{"compound": "Li3Pr2(BO3)3", "space_group": "P21/c", "method": "r²SCAN", "electron mass 18° off the [101] direction [m_e]": 2.9, "electron mass 11° off the [101̄] direction [m_e]": 3.5, "me*[010] [m_e]": 6.0}
{"compound": "tetragonal Sr₂RhPt₃Sb₄", "space_group": "P4̄m2, #115", "method": "r²SCAN", "first-neighbor distance r(Pt–Sb) [Å]": 2.65, "first-neighbor distance r(Rh–Sb) [Å]": 2.67, "first-neighbor distance r(Sr–Rh) [Å]": 3.48}